Simulation summary

| Crystal | Symmetry | Case | Theory | Theoretical band gap [eV] |
|---|---|---|---|---|
| Li₂AgSb | Cmcm | (1 0 0)-oriented surface, 12.1 Å thick layer | SCAN | 0.50 |
| Na₃ICl₂ | C2/c | - | HSE06@PBE | 4.88 |